Calculated properties

r²SCAN run on BaRh2Sn [P63/mmc] finished: N(E) within ~0.2 eV of EF = 0.645 states/eV per atom
SOGGA run on Rh3W [I4/mmm, #139] (remark: doubtful: it includes the strain energy of another functional's geometry) finished: E_f = -0.2 eV/atom
HSE run on C6CrTi3V2 [C2/m, #12], scandium atom occupying a titanium lattice site (site 1 of 2), 1 out of 6 (remark: doubtful) finished: ΔE_sub = -0.9 eV
PBE0-1/3 run on AlAs3Ga2 [R3, #146] finished: calculated largest Eg near the Fermi energy = 2.823 eV, calculated E_gap (HOMO-LUMO) = 2.823 eV